We ran r2SCAN meta-GGA on CaRu₂Se₅ in Pmn2₁, orthorhombic (without spin polarization) and found that its energy of formation is -0.9 eV/atom. When InGe₂ in P-3, trigonal is calculated with r2SCAN meta-GGA, the energy of formation is 0.0 eV/atom. We ran r2SCAN meta-GGA on ScRhCu₂ in P4, tetragonal and found that its energy of formation is -0.4 eV/atom. We ran r2SCAN meta-GGA on YCo₃Ti₂N₄ in P1, triclinic and found that its energy of formation is -1.1 eV/atom. When Au2InSn2Si3 in P-3m1 is calculated with r2SCAN meta-GGA, the energy of formation is -0.1 eV/atom. We ran r2SCAN meta-GGA on Sc2CrMoN5 in P-1 and found that its energy of formation is -1.2 eV/atom. When Ag₂Ge₂RuS₅ in P2₁, monoclinic is calculated with r2SCAN+rVV10, the energy of formation is -0.3 eV/atom. We ran r2SCAN meta-GGA on Ba₃RhSe₅ in P2₁/c, monoclinic and found that its energy of formation is -1.7 eV/atom. We ran r2SCAN meta-GGA on Ba₃BiSnO₄ in P4/nmm, tetragonal (without spin polarization) and found that its energy of formation is -2.2 eV/atom. When beta-Ga2O3 in C2/m is calculated with r2SCAN meta-GGA, the energy of formation is -2.1 eV/atom. When it is measured, the formation enthalpy is -2.2576 eV/atom (monoclinic, 298 K). When CsNi4As7 in R-3 is calculated with r2SCAN meta-GGA, the energy of formation is -0.3 eV/atom. We ran r2SCAN meta-GGA on FeSi2 in Fm-3m and found that its energy of formation is -0.1 eV/atom. When FeSi2 (Cmce) is measured, the formation enthalpy is -81.6 kJ/mol (298 K). We ran r2SCAN meta-GGA on CuGaO in I4/mmm, tetragonal and found that its energy of formation is -0.4 eV/atom. We ran r2SCAN+U on AlGeTaO6 in P-31c and found that its energy of formation is -2.8 eV/atom. We ran r2SCAN meta-GGA on Mn2FeP in Pmmm and found that its energy of formation is -0.2 eV/atom. We ran r2SCAN+rVV10 on KAuSe2 in P4/mbm and found that its energy of formation is -0.7 eV/atom. We ran r2SCAN+D4 on Bi4As2Te3 in P-3m1 and found that its energy of formation is -0.1 eV/atom. We ran r2SCAN meta-GGA on Mg₂Rh₂O₅ in Cmcm, orthorhombic and found that its energy of formation is -1.7 eV/atom. We ran r2SCAN meta-GGA on LaV₂Cu₂ in Pmmm, orthorhombic and found that its energy of formation is 0.0 eV/atom. When TaB₆ in P-3m1, trigonal is calculated with r2SCAN meta-GGA, the energy of formation is -0.1 eV/atom. We ran r2SCAN+rVV10 on Ni₃GeS₅ in P2₁2₁2₁, orthorhombic and found that its energy of formation is -0.4 eV/atom. When gallium phosphate in P2₁, monoclinic is calculated with r2SCAN meta-GGA, the energy of formation is -2.1 eV/atom. Experiment gives GaPO4 (trigonal, P3121) a formation enthalpy of -1413 kJ/mol. When BiNbSbSe₆ in P1, triclinic is calculated with r2SCAN+rVV10, the energy of formation is -0.5 eV/atom. When NiGe₂O₅ in P-1, triclinic is calculated with r2SCAN+U, the energy of formation is -1.7 eV/atom. We ran r2SCAN meta-GGA on NaZnBi in P4/nmm, tetragonal and found that its energy of formation is -0.3 eV/atom. We ran r2SCAN meta-GGA on Ni2NbSi in P-3m1 and found that its energy of formation is -0.5 eV/atom. We ran r2SCAN meta-GGA on Sc₃CoC₄ in Immm, orthorhombic and found that its energy of formation is -0.5 eV/atom. When Nb4B in Cmcm is calculated with r2SCAN meta-GGA, the energy of formation is -0.3 eV/atom. When BaBiCuF7 in P21/c is calculated with r2SCAN meta-GGA, the energy of formation is -2.9 eV/atom. When Sr₃LaWN₅ in Cmcm, orthorhombic is calculated with r2SCAN meta-GGA, the energy of formation is -1.0 eV/atom. We ran r2SCAN meta-GGA on Mn₃Al in Pm-3m, cubic and found that its energy of formation is -0.1 eV/atom. We ran r2SCAN meta-GGA on LaCe₂H₆ in Immm, orthorhombic and found that its energy of formation is -0.7 eV/atom.